Simulation summary

rev-vdW-DF2 predicts that NiBrI (space group R3m, no. 160) (-1% equibiaxial strain in (0001)) has a V/N of 25.1 Å³/atom.